At the r²SCAN+rVV10 level, HgBe4S2Te3 in R3m (remark: doubtful: it includes the strain energy of another functional's geometry) shows a formation energy from the elements of -0.5 eV per atom.

At the SOGGA level, orthorhombic ordered Ta0.5Nb0.5Au4 in Cmmm shows a formation energy from the elements of -0.1 eV per atom.